Within DD-RSH-CAM, a Na atom occupying a Sb lattice site in tellurantimony (diantimony tritelluride) is found to have a Na–Te nearest-neighbour bond length for charge -2 of 3.10 Å and a displacement of Na from the lattice site in charge state -2 of 0.01 Å.